* Mg2CdPd3Zn2 (Immm): r2SCAN meta-GGA lattice parameter a 3.670 angstrom, b-axis lattice constant 4.106 angstrom, c lattice constant 16.59 angstrom, density ρ 8.121 g/cm3, mean NN distance 2.696 angstrom